| formula | space group | system | method | result |
|---|---|---|---|---|
| MgCu9In2 | C2/m | neutral interstitial carbon (C_i), simulation box of 36 atoms | r2SCAN | largest displacement magnitude among host-lattice atoms 0.468 Å |
| Ba3In2O6 | I4/mmm | zirconium replacing indium (Zr_In), 1 in every 6 substituted | r2SCAN | substitution energy E_sub -5.0 eV |
| HfSn2GeO8 | Immm | - | SevenNet-0 (machine-learned potential) | softest optical mode frequency at q = 0 (negative if unstable) 93.35 cm-1 |
| ZrRhAs | F-43m | neutral zirconium vacancy defect (Vac_Zr), simulation box of 24 atoms | r2SCAN | average outward relaxation of the first-neighbor shell around the defect -0.051 Å; largest displacement magnitude among host-lattice atoms 0.051 Å |
| Ag2CuSnTe4 | I-42m | (100) surface, 12.2 Å film | r2SCAN | surface energy γ 0.5 J/m2 |
| CoSn4 | I41/acd | (001) slab, film 11.5 angstroms in thickness | MACE-MPA-0 (machine-learned potential) | surface energy γ 0.5 J/m2 |
| MnGe2 | I4/mcm | - | PBEsol | E_form -0.1 eV/atom |
| LiTaCoAl | F-43m | (110) slab, film 4.2 angstroms in thickness | PBEsol | surface energy γ 2.2 J/m2 |